First-principles data

| Compound | Symmetry | Method | Result | experiment |
|---|---|---|---|---|
| FePd | #166 | LAK | density of states within about 0.2 eV of the Fermi level 0.728 states/eV per atom; mean Fermi velocity 4.390 10⁵ m/s; spin polarisation near the Fermi level -68.40 %; largest spin moment on one atom 3.178 μB | FePd (CuAu (L1_0) type, ordered, P4/mmm): ordered moment = 2.9 μB (for Fe, extrapolated to 0 K, neutron diffraction and magnetization) |
| BaHgPb | #12 | DFT-PBEsol | density of states within about 0.2 eV of the Fermi level 0.236 states/eV per atom | - |